Computed values

r2SCAN+rVV10 gives a surface Si atom (bonded to 3 Si, and to C of the adsorbate; 0.5 Å below the adsorbate-free surface's top heavy atom) beside reacted W(CO)6 (split into C5O5W (on Si) and CO (on Si)) on clean Si(100)-p(2×2) surface with asymmetric dimers (coverage 0.85 per nm²) (remark: other products may be lower) a d_min(Si–Si) of 2.39 Å, a Si-Si bond length (max) of 2.44 Å and a Si–C(ads) bond length of 1.85 Å.